Simulation summary

Calculations on an O atom (bonded to 2 In and 1 Zn; 2.24 Å from the defect) at interstitial H (charge -1; as a hydroxyl; nearest metals In at 2.5 Å, In at 2.7 Å, Zn at 2.7 Å, In at 2.7 Å and In at 2.9 Å) in low-density amorphous InGaZnO4 (5.53 g/cm³) with HSE06 on r2SCAN geometries (remark: such values missed their lab check; a learned potential made the glass; metals trap two of the electrons, and in HSE06 such forms are almost never as stable as charge +1; includes a lasting rearrangement of the glass) yield a ¹⁷O QCC (C_Q) of 4.97 MHz.